First-principles data

Formula & Method & Remark & Result \\
\hline
Ga$_3$Ag/a-Al$_2$O$_3$ & DFT-r2SCAN & a learned potential made the glass & work function Φ of the detached electrode 4.207 eV; work of separation with slabs frozen at the interface geometry 0.802 J m⁻² \\
InGaN$_2$ (100) [Pmc2$_1$] [wurtzite (11-20)]/AgAuF$_4$ (100) [I4/mcm] heterostructure & r2SCAN+rVV10 with HSE06 band edges & - & valence band offset of InGaN$_2$ with respect to AgAuF$_4$ 0.13 eV; conduction band offset of InGaN$_2$ with respect to AgAuF$_4$ -0.58 eV \\
NaCl (001) with an Ir (111) overlayer & r2SCAN+rVV10 & - & interlayer distance at the interface 2.71 angstrom \\
Fm-3m LaMg3(110) on Pnnm CaCl2(010) & r2SCAN+rVV10 with HSE06 band edges & this method failed a lab check: a barrier's change between two metals on one substrate & Φ$_{Bn}$ 2.24 eV; Φ$_{Bp}$ 4.80 eV \\
Pmmn Ag3Sn(100) on 4H SiC(10-10) & r2SCAN+rVV10 with HSE06 band edges & this method failed a lab check: a barrier's change between two metals on one substrate & Φ$_{Bn}$ 1.94 eV; Φ$_{Bp}$ 1.20 eV \\
LaS (100) [Fm$\bar{3}$m] on a TaMoN (001) [P4/nmm] substrate & r2SCAN+rVV10 & - & W$_{sep}$ 1.07 J m⁻²; shortest interfacial contact distance 2.60 angstrom; contact potential difference V$_{CPD}$ -0.72 eV \\
InAs (110) contacted by Al & DFT-r2SCAN & - & interface energy per unit area 0.65 J m⁻² \\
phosphorene on TiNBr & r2SCAN+rVV10 with HSE06 band edges & unreliable, as it has next to no gap & conduction band offset of phosphorene with respect to TiNBr 0.906 eV \\